{"formula": "hafnium (Hf)", "sg": "P6₃/mmc", "case": "Si interstitial migration", "xc": "PBEsol on r2SCAN geometries", "remark": "the same calculation in r2SCAN missed its lab check", "height of the highest saddle point above the substitutional configuration of the diffusing atom [eV]": 2.52}